[r2SCAN] rhombohedral Sc4CoRh2 (space group R-3m, rhombohedral): magnetic moment = 0.00 μB per atom
[r²SCAN+U] trigonal NiPtIrO6 (space group P-31c, trigonal): states at the Fermi level = 0.13 per eV per atom
[r2SCAN] cubic CaMgZnIn (space group F-43m, cubic): wavelength (dip in reflectance) = 430 nm, reflectance (dip in reflectance) = 50 %
[r2SCAN] tetragonal BaCuZnGe2 (space group I-4m2, tetragonal): mean Bader basin volume (Ba) = 24.8 Å³, mean Bader basin volume (Cu) = 16.4 Å³, mean Bader basin volume (Zn) = 16.1 Å³, mean Bader basin volume (Ge) = 23.1 Å³